Calculated properties

Rb2TeS4 in C2/m was studied in hybrid DFT (HSE06), where its calculated band-gap energy equals 2.36 eV.
Ga8Bi7Sb in F-43m was studied in r²SCAN+rVV10, where its compression modulus equals 46 GPa.
Within DFT (r2SCAN), the (211) surface plane of cobalt copper germanide (Co2CuGe2) in Pmma is found to have a surface formation energy of 1.58 J/m².
rubidium telluride (Rb2Te) in P6_3/mmc was studied in DFT (r2SCAN), where its magnetic moment per atom equals 0.00 μB per atom.
Within r²SCAN+rVV10, lead bismuth sulfide (Pb5Bi2S8) in Cmcm is found to have a density of 7.26 g/cm3, an E_compound − E_competing phases of 14 meV atom⁻¹ and a cohesive energy of the solid of 3.58 eV per atom.
Within r²SCAN+rVV10, a (312)-oriented Hg3Te2Br2 surface in I2_13 (remark: perhaps lowered by a distortion) is found to have a surface formation energy of 0.40 J/m².
Within hybrid DFT (HSE06), CaB2C2 in I4/mcm is found to have a magnetic moment per atom of 0.00 μB per atom.
CaCuBi intermetallic in P6_3/mmc (compare: mixture) was studied in RPBE against the same mixture relaxed again, where its RPBE formation energy with respect to the mixture of competing phases equals 31 meV atom⁻¹.
Within r²SCANh, silver cobalt fluoride (Ag3CoF6) in P2_1/c is found to have a r2SCANh band gap of 1.84 eV and an Eg,dir − Eg (r2SCANh) of 0.02 eV.
The (061) surface of Zr2CuGeSi3 in Cmcm was studied in DFT (r2SCAN), where its surface formation energy equals 1.58 J/m².
Within DFT (r2SCAN), the (113) surface plane of ScZr9Al2 intermetallic in P4/mmm is found to have a workfunction of 4.14 eV.
cesium aluminum oxide (CsAlO2) in Fd-3m was studied in DFT (r2SCAN), where its formation energy from the elements equals -2.79 eV per atom.
Within the RPA on the volume (on r²SCAN's orbitals), Zn4Si2O7(OH)2 in Cm is found to have an equilibrium volume V0 within the random phase approximation (RPA) of 13.42 Å³ per atom.
Ni2O(SO4) in C2/m was studied in a test of r²SCAN+U's magnetic order (no splitting calculated) (remark: not an altermagnet), where its HSE06-calculated average altermagnetic (AM) splitting of opposite-spin bands equals 0.000 eV.
Within DD-r²SCANH with spin-orbit coupling, AcGaO3 in Pm-3m is found to have an Eg^dir − Eg (DD-r2SCANH) of 0.00 eV.
Within spin-polarised G0W0@HSE06, cryolite-type Na3CuF6 in P21/c is found to have an onset of empty d states above EC in HSE06-based G0W0 of 0.00 eV.